DFT results

formula & symmetry & system & method & remark & result \\
\hline
Sr-Pd-Zn-Ga compound SrPdZnGa₂ & I-4m2 & - & DFT (PBEsol) & - & average volume per atom 19.7 Å^3/atom \\
Cd₃Hg₂S₄Se & R3m & +1% biaxial strain in the (0001) plane & HSE06 hybrid DFT & - & calculated bandgap 0.77 eV \\
PbSn₂SSeTe & I4mm & - & r2SCAN meta-GGA & - & ΔE_mix vs. I4mm Pb₃SSeTe and I4mm Sn₃SSeTe -10.68 meV atom⁻¹ \\
Lu-Ir-Ni compound Lu₂IrNi₃ & R-3m & - & r2SCAN meta-GGA & - & average volume per atom 15.1 Å^3/atom \\
Mn₅Si (manganese silicide) & R32 & - & optB88-vdW & doubtful: the cell isn't fully relaxed & electronic DOS in a window of about ±0.2 eV centered on the Fermi energy 1.442 states/eV per atom; spin polarization around the Fermi energy 17.90 %; maximum local spin moment 0.646 Bohr magnetons \\
Ta-Nb-Au-In compound TaNb₂Au₆In₃ & Cmmm & - & DFT (PBEsol) & - & average volume per atom 18.1 Å^3/atom \\
Cs₂Cd₃Zr₂S₈ (cesium cadmium zirconium sulfide) & P-1 & - & HSE06 hybrid DFT & - & calculated bandgap 3.41 eV \\
HfZrS₄ (hafnium zirconium sulfide) & C2/c & - & r2SCAN+rVV10 & - & lowest ω_opt(Γ) (< 0 if imaginary) 58.48 1/cm \\